DFT results

Q: What does DFT (r2SCAN) give for As substituting for Sb (site 1 of 2) in In5AlP4Sb2 (space group No. 156) (sublattice concentration 1/6)?
A: The lattice constant a is 4.252 Å, the lattice constant c is 21.00 Å, the mean distance from the doped site to its 4 nearest neighbours is 2.598 Å and the change in volume per atom is -1.268 %.

Task: estimate the DFT (r2SCAN) result for Sr substituting for W in WP2 (tungsten diphosphide) (space group No. 12) (sublattice concentration 1/12).
Answer: lattice constant a 8.619 Å, lattice constant b 3.263 Å, lattice constant c 7.483 Å, mean distance from the doped site to its 11 nearest neighbours 2.935 Å and change in volume per atom 4.235 %

Task: estimate the DFT (r2SCAN) result for Li substituting for Ag in PtAg3 (space group Pm-3m) (1 in 24).
Answer: lattice constant a 4.043 Å, mean distance from the doped site to its 12 nearest neighbours 2.833 Å and change in volume per atom -0.655 %

Task: estimate the DFT (PBEsol) result for Sn substituting for In in DyCu4In (space group No. 216) (sublattice concentration 1/4).
Answer: lattice constant a 7.138 Å, mean distance from the doped site to its 16 nearest neighbours 3.005 Å and change in volume per atom 0.405 %

Q: What does DFT (PBEsol) give for Ca substituting for K in KIO3 (potassium iodate) (space group No. 161) (sublattice concentration 1/8)?
A: The lattice constant a is 6.106 Å, the lattice constant c is 15.65 Å, the mean distance from the doped site to its 6 nearest neighbours is 2.427 Å and the change in volume per atom is -1.885 %.

Q: What does r²SCAN+rVV10 give for Al substituting for Sn in SnSb2Te4 (space group No. 166) (sublattice concentration 1/4)?
A: The lattice constant a is 4.309 Å, the lattice constant c is 41.66 Å, the mean distance from the doped site to its 6 nearest neighbours is 2.942 Å and the change in volume per atom is -2.102 %.

Task: estimate the DFT (r2SCAN) result for S substituting for Se in Y2TeSe (space group No. 194) (sublattice concentration 1/8).
Answer: lattice constant a 4.139 Å, lattice constant c 14.18 Å, mean distance from the doped site to its 6 nearest neighbours 2.720 Å and change in volume per atom -0.690 %

Q: What does DFT (r2SCAN) give for Sn3Ge5 (space group No. 42)?
A: The lattice constant a is 8.495 Å, the lattice constant b is 8.519 Å and the lattice constant c is 12.06 Å.

Task: estimate the DFT (r2SCAN) result for W substituting for Zr in ZrGeO4 (zirconium germanate) (space group No. 88) (sublattice concentration 1/4).
Answer: lattice constant a 4.857 Å, lattice constant c 10.49 Å and change in volume per atom -1.578 %

Task: estimate the hybrid DFT (HSE06) result for P4N3Cl11 (space group No. 146).
Answer: lattice constant a 10.94 Å

Q: What does DFT (r2SCAN) give for La substituting for Ac in Li2AcBS4 (space group No. 121) (sublattice concentration 1/4)?
A: The lattice constant a is 6.346 Å, the lattice constant c is 7.444 Å, the mean distance from the doped site to its 8 nearest neighbours is 3.042 Å and the change in volume per atom is -1.281 %.

Task: estimate the DFT (PBEsol) result for Gd2Ge2O7 (space group C2/m).
Answer: lattice constant a 7.074 Å, lattice constant b 9.222 Å and lattice constant c 4.971 Å

Q: What does hybrid DFT (HSE06) give for F substituting for O (site 2 of 4) in monoclinic Ba2CoSi2O7 (sublattice concentration 1/28)?
A: The lattice constant a is 8.528 Å, the lattice constant b is 10.72 Å, the lattice constant c is 8.586 Å, the mean distance from the doped site to its nearest neighbour is 1.649 Å and the change in volume per atom is 1.253 %.

Task: estimate the DFT (r2SCAN) result for Ge3Si (space group P21/m).
Answer: lattice constant a 6.855 Å, lattice constant b 3.958 Å and lattice constant c 12.98 Å

Task: estimate the hybrid DFT (HSE06) result for Pb substituting for Sn in Be2Sn2PAs3 (space group No. 5) (25% Pb-doped).
Answer: lattice constant a 12.49 Å, lattice constant b 5.570 Å, lattice constant c 5.568 Å, mean distance from the doped site to its 4 nearest neighbours 2.656 Å and change in volume per atom 1.134 %

Q: What does r²SCAN+D3(BJ) give for Te substituting for Se (site 1 of 3) in Hf3Sn2S7Se3 (space group P3m1) (1 in 9)?
A: The lattice constant a is 3.698 Å, the lattice constant c is 30.24 Å, the mean distance from the doped site to its 3 nearest neighbours is 2.849 Å and the change in volume per atom is 1.023 %.